amorphous Ge44Hf25Pb20Si11 oxide | r2SCAN with HSE06's shift (remark: a learned potential made the glass) | calculated Tauc-plot optical bandgap 4.61 eV | RI at 633 nm 1.887
amorphous 83.5La2O3–16.5HfO2 (mol%) | r2SCAN with HSE06's shift (remark: a learned potential made the glass) | calculated Tauc-plot optical bandgap 4.97 eV | RI at 633 nm 2.091
amorphous 53.8Al2O3–46.2SiO2 (mol%) | r2SCAN with HSE06's shift (remark: a learned potential made the glass) | calculated Tauc-plot optical bandgap 5.92 eV | RI at 633 nm 1.633
amorphous 66.7TiO2–25.8SiO2–7.5Ta2O5 (mol%) | r2SCAN with HSE06's shift (remark: a learned potential made the glass) | calculated Tauc-plot optical bandgap 4.26 eV | RI at 633 nm 2.111
a-Si0.74Ba0.2Zr0.06O0.506N0.862 | r2SCAN with HSE06's shift (remark: a learned potential made the glass) | calculated Tauc-plot optical bandgap 3.71 eV | RI at 633 nm 1.926
amorphous 33.3La2O3–60HfO2–6.7PbO (mol%) | r2SCAN with HSE06's shift (remark: a learned potential made the glass) | calculated Tauc-plot optical bandgap 4.60 eV | RI at 633 nm 2.091
amorphous Ge36Se35Te29 | r2SCAN with HSE06's shift (remark: a learned potential made the glass; this method failed a lab check: Tauc gap, between like materials) | calculated Tauc-plot optical bandgap 0.810 eV
amorphous Sb30Ga10Se50Te10 | r2SCAN with HSE06's shift (remark: a learned potential made the glass; this method failed a lab check: Tauc gap, between like materials) | calculated Tauc-plot optical bandgap 1.34 eV
amorphous Ge37As6Se37Te20 | r2SCAN with HSE06's shift (remark: a learned potential made the glass; this method failed a lab check: Tauc gap, between like materials) | calculated Tauc-plot optical bandgap 0.874 eV
amorphous Hf oxynitride with 30% N | r2SCAN with HSE06's shift (remark: a learned potential made the glass) | calculated Tauc-plot optical bandgap 3.67 eV | RI at 633 nm 2.322
amorphous 74.2SiO2–13.2K2O–6.3Al2O3–6.3B2O3 (mol%) | r2SCAN with HSE06's shift (remark: a learned potential made the glass) | calculated Tauc-plot optical bandgap 6.77 eV | RI at 633 nm 1.478
a-Ge20Se80 | r2SCAN with HSE06's shift (remark: a learned potential made the glass; this method failed a lab check: Tauc gap, between like materials) | calculated Tauc-plot optical bandgap 1.74 eV